Calculated properties

RPBE//r2SCAN+rVV10 predicts that the etch step CF4(g) → CF3 (near the surface, with no covalent bond to it) + F (on 1 Cu), with the surface's Cu-Cu and Cu-Cu formed (CF4 breaking its C-F bond) on pristine Cu2O(111) (1.24 nm² cell) (remark: not checked against measurements; the surface is metastable, as it has a lower form) has an adsorption energy before reaction (negative if bound) of 0.26 eV and a reaction energy (from the separated reactants to the product) of 1.81 eV.
LC-ωPBE-D3(BJ)/SMD//B3LYP-D4 predicts that the aqueous cleavage of the Si-O bond of Si-OH at a corner of the cage Si4O6, whose other corners bear H (a cluster model of SiO2) by water (helped by H3PO4) (3 further explicit waters, etchant at 1 mol/L, associative path) (remark: this method missed its lab check; a structure keeps a stray imaginary mode) has a Gibbs energy barrier at 25 °C (largest rise from the reactants or any minimum reached first) of 52.0 kJ/mol and a log10 of the Eyring rate per bond in s⁻¹ (25 °C, 1 mol/L of etchant) of 3.7.
r2SCAN meta-GGA gives diffusion of the pair of substitutional Ta and a vacancy on Si sites along the (114)[1-10] symmetric tilt grain boundary in C11b WSi2 (remark: not checked against measurements) a migration barrier (along [1-10]) of 2.88 eV, a migration barrier (along [22-1]) of 4.85 eV and a migration barrier in the easiest direction minus the bulk's of 1.46 eV.
r2SCAN meta-GGA gives an O vacancy with added F near the interface of HfO2 on Si(001) (1.1 Å into the amorphous HfO2 from interface 1, the upper (001) face of Si against HfO2) (remark: one site in one model; includes a wider rearrangement of the stack; not checked against measurements) a binding energy (positive if bound) relative to interstitial F 6.0 Å into the amorphous HfO2 (Fermi level at the CBM of Si) of 0.47 eV.